Computed values

Formula & Symmetry & System & experimental value & Theory & Remark & Surface energy γ [J m-2] \\
\hline
Li$_{2}$SiO$_{3}$ & Cmc2$_{1}$, orthorhombic & (110) surface, t$_{film}$ = 4.7 Å & - & PBEsol & - & 0.99 \\
ZrTiO$_{4}$ & I$\bar{4}$m2, tetragonal & (100) surface, t$_{film}$ = 3.9 Å & - & PBE & doubtful: it includes the strain energy of another functional's geometry & 0.54 \\
ZrTi$_{2}$N$_{3}$ & Immm, orthorhombic & (010) surface, t$_{film}$ = 8.8 Å & - & PET-OMAD-S (machine-learned potential) & - & 1.31 \\
Li$_{3}$Ag & P6$_{3}$/mmc, hexagonal & (0001) surface, t$_{film}$ = 7.0 Å & - & PBEsol & - & 0.72 \\
SiC & Ama2, orthorhombic & (100) surface, t$_{film}$ = 5.7 Å & SiC (phase not stated): mean surface energy = 2.8 J/m² (ceramic) & PBEsol & - & 0.18 \\
IrCu$_{2}$Al$_{3}$ & Cmmm, orthorhombic & (100) surface, t$_{film}$ = 4.2 Å & - & PET-MAD-S 1.6 (machine-learned potential) & - & 1.47 \\
2H-CuScO$_{2}$ & P6$_{3}$/mmc, hexagonal & (11$\bar{2}$0) surface, t$_{film}$ = 4.8 Å & - & PBE & doubtful: it includes the strain energy of another functional's geometry & 1.10 \\
CoNi$_{2}$Si$_{6}$ & P$\bar{3}$m1, trigonal & (11$\bar{2}$0) surface, t$_{film}$ = 5.6 Å & - & PBE & doubtful: it includes the strain energy of another functional's geometry & 1.52 \\